Calculated properties

Task: estimate the PET-MAD-S 1.6+D3(BJ) (machine-learned potential) result for K2TeBr4I2 (#12) ((010) in-plane biaxial strain of -3%).
Answer: energy relative to the unstrained cell 5.538 meV/atom and mean in-plane stress, positive in tension -0.835 GPa